{"formula": "divanadium nitride (V2N)", "sg": "P4_2/mnm, tetragonal", "xc": "r²SCAN", "cell length a [Å]": 4.708, "cell length c [Å]": 2.857, "calculated density [g/cm³]": 6.079, "average nearest-neighbour interatomic distance [Å]": 1.948, "experimental value": "V2N (P-31m): density 5.99 g/cm³"}
{"formula": "WPBi", "sg": "I4/mmm, tetragonal", "xc": "r²SCAN+rVV10", "N(E) within ~0.2 eV of E_F [states/eV per atom]": 0.477}